First-principles data

Task: estimate the ωB97M-V//PBE0-D3(BJ) result for the gas-phase reaction Ga(iBu)3 → Ga(iBu)2 + iBu (remark: not checked against measurements).
Answer: bond dissociation enthalpy at 298 K 306.9 kJ/mol, Gibbs energy of reaction at 298 K and 1 bar 241 kJ/mol, Gibbs energy of reaction at 500 K and 1 bar 193 kJ/mol and Gibbs energy of reaction at 700 K and 1 bar 146 kJ/mol

Task: estimate the r2SCAN-D4//PBE0-D3(BJ) result for the gas-phase reaction BCl2(OEt) → BCl2 + OEt (remark: not checked against measurements).
Answer: bond dissociation enthalpy at 298 K 529.4 kJ/mol